Simulation summary

| Compound | System | Functional | Remark | Initial-state In 1s binding-energy shift (relative to its element's mean in the defect-free film) [eV] | Initial-state In 1s binding-energy shift (relative to the same atom without the defect) [eV] |
|---|---|---|---|---|---|
| low-density amorphous InGaZnO4 (4.75 g/cm³) | In atom (bonded to 4 O and 1 H; to 5 O without the defect; 1.98 Å from the defect) at an O vacancy holding two H (charge 0; as two H on metals; the missing O was bonded to 2 In and 1 Ga; nearest metals Ga at 1.7 Å, In at 2.0 Å, In at 2.4 Å, Ga at 3.3 Å and Zn at 3.8 Å) | r2SCAN | not checked against measurements; a learned potential made the glass; with the core hole its sign may differ | 0.27 | 0.55 |